Simulation summary

| Compound | Symmetry | Functional | Superconducting transition temperature from isotropic Eliashberg theory [K] |
|---|---|---|---|
| Al5Nb | No. 190 | isotropic Eliashberg theory in PBEsol | 6.5 |
| In4LiSe5 | No. 87 | isotropic Eliashberg theory in r2SCAN | 5.0 |
| Sc5S4Cl2 | No. 156 | isotropic Eliashberg theory in r2SCAN | 6.1 |
| Mg3B2O2 | No. 166 | isotropic Eliashberg theory in r2SCAN | 12.8 |